[r²SCAN] pyrite-type palladium dinitride (No. 205): interband contribution to ε2 at 0.5 eV = 158, interband contribution to ε2 at 0.75 eV = 102, interband contribution to ε2 at 1 eV = 64, interband contribution to ε2 at 1.25 eV = 34, interband contribution to ε2 at 1.5 eV = 16, interband contribution to ε2 at 2 eV = 10
[r²SCAN] tetragonal Sr₂Rh₃PdGa₄ (No. 115): interband contribution to ε2 at 0.5 eV = 68, interband contribution to ε2 at 0.75 eV = 58, interband contribution to ε2 at 1 eV = 45, interband contribution to ε2 at 1.25 eV = 34, interband contribution to ε2 at 1.5 eV = 24, interband contribution to ε2 at 2 eV = 15
[r²SCAN] tetragonal LaY₂AlN (No. 123): interband contribution to ε2 at 3 eV = 8.6, interband contribution to ε2 at 5 eV = 6.0
[r²SCAN] orthorhombic W₇Mo₅ (No. 65): interband contribution to ε2 at 0.5 eV = 23, interband contribution to ε2 at 0.75 eV = 26, interband contribution to ε2 at 1 eV = 21, interband contribution to ε2 at 1.25 eV = 18, interband contribution to ε2 at 1.5 eV = 20, interband contribution to ε2 at 2 eV = 29